- orthorhombic Cd2GaAsS2 in Pmn2_1, orthorhombic: HSE06 calculated minimum vertical gap between the valence and conduction bands 1.20 eV, bandgap calculated with spin–orbit coupling (SOC) 1.16 eV